DFT results

| Compound | Case | Theory | Remark | Infrared intensity (per cell, field normal to the surface) [km/mol] |
|---|---|---|---|---|
| hydroxylated α-cristobalite SiO2(101) (single silanols, 4.9 OH/nm²) | band of the antisymmetric O-H stretch of hydrogen-bonded OH2 bonded to La (one mode per cell) at the reacting site before the step La-O-H* + HfCl4 → La-O-HfCl3* + HCl (earlier: LaCp3 binds at O-H and loses Cp as CpH, then H2O replaces the grafted group's Cp with OH, releasing CpH (twice)), in-plane cell area of 1.6 nm² | rev-vdW-DF2 | not checked against measurements; other bonds also changed, which the equation doesn't show | 5.0 |